FrAg(NO3)2 in C2/m by r2SCAN meta-GGA => distance to the next valence band 0.00 eV
Cs2NpV3F12 in C2/m by r2SCAN+U => resistivity times mean free path along worst axis 770 ×10⁻¹⁶ Ω m², spin polarisation of current 100 %
Zr3Rh2 in P4/mmm by r2SCAN meta-GGA => states at the Fermi level per eV per atom of its element (Zr 4d) 0.77, states at the Fermi level per eV per atom of its element (Rh 4d) 0.50
Sr2Pt4Ge3As in P-4m2 by r2SCAN meta-GGA => volume 19.8 Å³ per atom
triclinic C8H21Cl2NOPdS2 in P-1 by r2SCAN+rVV10 => formation energy -0.31 eV per atom
tetragonal AlNi4Mn3 in I4/mmm by r2SCAN meta-GGA => colour CIELAB (L*) 73, colour CIELAB (a*) 1, colour CIELAB (b*) 5, colour CIELAB (C*) 5
monoclinic Y2O2(CO3) (yttrium dioxycarbonate) in C2/c by r2SCAN shifted to the HSE06 gap => refractive index at long wavelengths 1.83, electronic permittivity 3.35, refractive index at 589 nm 1.85, birefringence at long wavelengths 0.038, birefringence at 589 nm 0.039, Abbe number 54
AcCu2GeSi in I4mm by r2SCAN meta-GGA => interband ε2 (0.5 eV) 15, interband ε2 (0.75 eV) 17, interband ε2 (1 eV) 15, interband ε2 (1.25 eV) 20, interband ε2 (1.5 eV) 17, interband ε2 (2 eV) 15
orthorhombic Co2Sc7S2 in Imm2 by r2SCAN meta-GGA => interband ε2 (0.5 eV) 48, interband ε2 (0.75 eV) 40, interband ε2 (1 eV) 34, interband ε2 (1.25 eV) 21, interband ε2 (1.5 eV) 18, interband ε2 (2 eV) 17
Tl2CuAsO4 in P21 by r2SCAN meta-GGA => bulk modulus 21 GPa
orthorhombic InCo2La6 in Immm by r2SCAN meta-GGA => states at the Fermi level per eV per atom of its element (La 5d) 0.92, states at the Fermi level per eV per atom of its element (La 4f) 0.092, states at the Fermi level per eV per atom of its element (Co 3d) 0.63, states at the Fermi level per eV per atom of its element (In 5s) 0.053, states at the Fermi level per eV per atom of its element (In 5p) 0.62
WCrIr6 in P4/mmm by r2SCAN meta-GGA => electrons per atom (filled shells, W 5d) 4.8, band centre from the Fermi level (filled shells, W 5d) -3.96 eV, electrons per atom (filled shells, Cr 3d) 4.9, band centre from the Fermi level (filled shells, Cr 3d) -2.41 eV, electrons per atom (filled shells, Ir 5d) 7.9, band centre from the Fermi level (filled shells, Ir 5d) -3.77 eV